Computed values

orthorhombic intermetallic V₃Pd₁₃ (space group Amm2) was studied in r²SCAN, where its N_3d(E_F) of V in states/(eV·V atom) equals 1.42 and its N_4d(E_F) of Pd in states/(eV·Pd atom) equals 0.47.
tetragonal intermetallic La₂MgCo (space group P4/mmm) was studied in r²SCAN, where its N_5d(E_F) of La in states/(eV·La atom) equals 0.71, its N_4f(E_F) of La in states/(eV·La atom) equals 0.098 and its N_3d(E_F) of Co in states/(eV·Co atom) equals 0.28.
Within r²SCAN, monoclinic lanthanum ruthenium silicide (La₄RuSi) (space group C2/c) is found to have a N_5d(E_F) of La in states/(eV·La atom) of 0.70, a N_4f(E_F) of La in states/(eV·La atom) of 0.068, a N_4d(E_F) of Ru in states/(eV·Ru atom) of 0.30 and a N_3p(E_F) of Si in states/(eV·Si atom) of 0.20.
Within r²SCAN, rhombohedral scandium hafnium titanium nitride (Sc₃Hf₃TiN₈) (space group R-3m) is found to have a N_3d(E_F) of Sc in states/(eV·Sc atom) of 0.22, a N_5d(E_F) of Hf in states/(eV·Hf atom) of 0.21, a N_3d(E_F) of Ti in states/(eV·Ti atom) of 0.096 and a N_2p(E_F) of N in states/(eV·N atom) of 0.037.
trigonal calcium lutetium selenide (Ca₂LuSe₃) (space group P-3m1) was studied in r²SCAN, where its N_3d(E_F) of Ca in states/(eV·Ca atom) equals 0.19, its N_5d(E_F) of Lu in states/(eV·Lu atom) equals 0.74, its N_4f(E_F) of Lu in states/(eV·Lu atom) equals 0.001 and its N_4p(E_F) of Se in states/(eV·Se atom) equals 0.035.
Within r²SCAN, HfPd7Ge2 (space group I4/mmm) is found to have a N_5d(E_F) of Hf in states/(eV·Hf atom) of 0.21, a N_4d(E_F) of Pd in states/(eV·Pd atom) of 0.11, a N_4s(E_F) of Ge in states/(eV·Ge atom) of 0.051 and a N_4p(E_F) of Ge in states/(eV·Ge atom) of 0.29.
Within r²SCAN, tetragonal Y₅GeS₄ (space group I4/m) is found to have a N_4d(E_F) of Y in states/(eV·Y atom) of 0.56, a N_4s(E_F) of Ge in states/(eV·Ge atom) of 0.005, a N_4p(E_F) of Ge in states/(eV·Ge atom) of 0.16 and a N_3p(E_F) of S in states/(eV·S atom) of 0.064.
Within r2SCAN+U, hexagonal titanium oxide (TiO) (space group P-6m2) is found to have a N_3d(E_F) of Ti in states/(eV·Ti atom) of 0.030 and a N_2p(E_F) of O in states/(eV·O atom) of 0.00.
Within r²SCAN, monoclinic nickel copper antimonide (NiCuSb₄) (space group P2₁/c) is found to have a N_3d(E_F) of Ni in states/(eV·Ni atom) of 0.40, a N_3d(E_F) of Cu in states/(eV·Cu atom) of 0.15, a N_5s(E_F) of Sb in states/(eV·Sb atom) of 0.060 and a N_5p(E_F) of Sb in states/(eV·Sb atom) of 0.47.
Within r²SCAN, Ca11Re4O24 (space group I41) is found to have a N_3d(E_F) of Ca in states/(eV·Ca atom) of 0.026, a N_5d(E_F) of Re in states/(eV·Re atom) of 0.65 and a N_2p(E_F) of O in states/(eV·O atom) of 0.075.
Within r²SCAN, hexagonal scandium manganese gallium germanide (Sc₃MnGa₃Ge₂) (space group P-62m) is found to have a N_3d(E_F) of Sc in states/(eV·Sc atom) of 0.75, a N_3d(E_F) of Mn in states/(eV·Mn atom) of 1.17, a N_4s(E_F) of Ga in states/(eV·Ga atom) of 0.023, a N_4p(E_F) of Ga in states/(eV·Ga atom) of 0.14, a N_4s(E_F) of Ge in states/(eV·Ge atom) of 0.013 and a N_4p(E_F) of Ge in states/(eV·Ge atom) of 0.18.
orthorhombic intermetallic CaYCu₂ (space group Amm2) was studied in r²SCAN, where its N_3d(E_F) of Ca in states/(eV·Ca atom) equals 0.42, its N_4d(E_F) of Y in states/(eV·Y atom) equals 1.10 and its N_3d(E_F) of Cu in states/(eV·Cu atom) equals 0.063.
Within r²SCAN, hexagonal actinium iridium germanide (AcIr₃Ge₂) (space group P6/mmm) is found to have a N_6d(E_F) of Ac in states/(eV·Ac atom) of 0.19, a N_5f(E_F) of Ac in states/(eV·Ac atom) of 0.032, a N_5d(E_F) of Ir in states/(eV·Ir atom) of 0.21, a N_4s(E_F) of Ge in states/(eV·Ge atom) of 0.028 and a N_4p(E_F) of Ge in states/(eV·Ge atom) of 0.12.
orthorhombic Sr₄SbAsN (space group Cmcm) was studied in r2SCAN+rVV10, where its N_4d(E_F) of Sr in states/(eV·Sr atom) equals 0.14, its N_5s(E_F) of Sb in states/(eV·Sb atom) equals 0.004, its N_5p(E_F) of Sb in states/(eV·Sb atom) equals 0.82, its N_4s(E_F) of As in states/(eV·As atom) equals 0.003, its N_4p(E_F) of As in states/(eV·As atom) equals 0.90 and its N_2p(E_F) of N in states/(eV·N atom) equals 1.01.
Within r²SCAN, monoclinic intermetallic CuInGa₃ (space group P2₁/m) is found to have a N_3d(E_F) of Cu in states/(eV·Cu atom) of 0.095, a N_5s(E_F) of In in states/(eV·In atom) of 0.14, a N_5p(E_F) of In in states/(eV·In atom) of 0.25, a N_4s(E_F) of Ga in states/(eV·Ga atom) of 0.11 and a N_4p(E_F) of Ga in states/(eV·Ga atom) of 0.22.
Within r2SCAN+rVV10, tetragonal thallium uranium telluride (Tl₄UTe₅) (space group I4/m) is found to have a N_6s(E_F) of Tl in states/(eV·Tl atom) of 0.19, a N_6p(E_F) of Tl in states/(eV·Tl atom) of 0.063, a N_6d(E_F) of U in states/(eV·U atom) of 0.29, a N_5f(E_F) of U in states/(eV·U atom) of 1.17, a N_5s(E_F) of Te in states/(eV·Te atom) of 0.012 and a N_5p(E_F) of Te in states/(eV·Te atom) of 0.37.
Within r²SCAN, trigonal calcium magnesium platinum silicide (CaMgPt₂Si₂) (space group P-3m1) is found to have a N_3d(E_F) of Ca in states/(eV·Ca atom) of 0.26, a N_5d(E_F) of Pt in states/(eV·Pt atom) of 0.22 and a N_3p(E_F) of Si in states/(eV·Si atom) of 0.53.
Within r²SCAN, orthorhombic erbium palladium silicide (ErPd₂Si) (space group Pnma) is found to have a N_5d(E_F) of Er in states/(eV·Er atom) of 0.42, a N_4d(E_F) of Pd in states/(eV·Pd atom) of 0.14 and a N_3p(E_F) of Si in states/(eV·Si atom) of 0.32.
monoclinic intermetallic ZrRh₂ (space group C2/m) was studied in r²SCAN, where its N_4d(E_F) of Zr in states/(eV·Zr atom) equals 0.43 and its N_4d(E_F) of Rh in states/(eV·Rh atom) equals 0.74.
Within r²SCAN, trigonal intermetallic Ba₂RhAgIn₆ (space group P-3m1) is found to have a N_5d(E_F) of Ba in states/(eV·Ba atom) of 0.55, a N_4d(E_F) of Rh in states/(eV·Rh atom) of 0.80, a N_4d(E_F) of Ag in states/(eV·Ag atom) of 0.079, a N_5s(E_F) of In in states/(eV·In atom) of 0.065 and a N_5p(E_F) of In in states/(eV·In atom) of 0.49.
Within r²SCAN, rhombohedral intermetallic Sr₃Ni₂Al₇ (space group R-3m) is found to have a N_4d(E_F) of Sr in states/(eV·Sr atom) of 0.51, a N_3d(E_F) of Ni in states/(eV·Ni atom) of 0.56 and a N_3p(E_F) of Al in states/(eV·Al atom) of 0.41.
Within r²SCAN, hexagonal intermetallic LaMg₁₄Al (space group P-6m2) is found to have a N_5d(E_F) of La in states/(eV·La atom) of 1.94, a N_4f(E_F) of La in states/(eV·La atom) of 0.068 and a N_3p(E_F) of Al in states/(eV·Al atom) of 0.83.
Within r²SCAN, tetragonal intermetallic Ni₂CuZn (space group I4/mmm) is found to have a N_3d(E_F) of Ni in states/(eV·Ni atom) of 0.76, a N_3d(E_F) of Cu in states/(eV·Cu atom) of 0.17 and a N_3d(E_F) of Zn in states/(eV·Zn atom) of 0.013.
Within r²SCAN, orthorhombic intermetallic Hf₂IrPt₅ (space group Pbam) is found to have a N_5d(E_F) of Hf in states/(eV·Hf atom) of 0.086, a N_5d(E_F) of Ir in states/(eV·Ir atom) of 0.79 and a N_5d(E_F) of Pt in states/(eV·Pt atom) of 0.42.